Calculated properties

We ran GFN1-xTB (tight binding) on SnGe4Si7 (space group Cm) ((010) plane strained biaxially by -2%) and found that its average volume per atom is 23.0 A^3/atom. We ran DFT (r2SCAN) on ZnGeO3 (space group R32) and found that its G_VRH is 79.07 GPa, its polycrystalline Young's modulus (Hill) is 210.9 GPa, its elastic modulus C11 is 340.0 GPa, its elastic modulus C12 is 192.1 GPa and its elastic modulus C13 is 119.1 GPa. We ran r2SCAN+SOC on MoMn2Ga (space group Fm-3m) (remark: doubtful) and found that its net spin moment is 1.37 μ_B/atom. When SnI2 (space group Pnma) is calculated with GW (G0W0@LDA), the calculated E_gap is 2.80 eV. In experiments on SnI2 (C2/m), the band gap is 2.4 eV.